| Crystal | Method | Remark | Common logarithm of the high-pressure limiting rate coefficient in cm³ molecule⁻¹ s⁻¹ at 100 °C | Common logarithm of the high-pressure limiting rate coefficient in cm³ molecule⁻¹ s⁻¹ at 200 °C | Common logarithm of the high-pressure limiting rate coefficient in cm³ molecule⁻¹ s⁻¹ at 300 °C | Common logarithm of the high-pressure limiting rate coefficient in cm³ molecule⁻¹ s⁻¹ at 400 °C |
|---|---|---|---|---|---|---|
| gas-phase ligand exchange between GeCl3CH2CH3 and Zn(C2H5)2 to form GeCl2(CH2CH3)2 and Zn(C2H5)Cl | transition-state theory with Eckart tunneling on r²SCAN-D4//ωB97X-D3(BJ) | not checked against measurements | -25.3 | -23.4 | -22.2 | -21.3 |
| gas-phase ligand exchange between SiHCl3 and SiF4 to form SiCl3F and SiHF3 | transition-state theory with Eckart tunneling on ωB97M-V//ωB97X-D3(BJ) | not checked against measurements | -40.6 | -35.1 | -31.4 | -28.8 |
| gas-phase protolytic ligand exchange between RuCl4 and HN(CH3)2 forming Ru(N(CH3)2)Cl3 and HCl | transition-state theory with Eckart tunneling on CCSD(T)//ωB97X-D3(BJ) | the same calculation in ωB97M-V missed its lab check on rates; a ground state's spin is unsure; its basis overbinds saddles with such heavy atoms, so the barrier is probably too low | -14.9 | -14.7 | -14.6 | -14.4 |
| the gas-phase protolysis TaI5 + HN(CH3)2 → Ta(N(CH3)2)I4 + HI | transition-state theory with Eckart tunneling on r²SCAN-D4//ωB97X-D3(BJ) | the same calculation in ωB97M-V missed its lab check on rates; part of the path wasn't followed, so the barrier may be higher | -17.5 | -17.0 | -16.7 | -16.4 |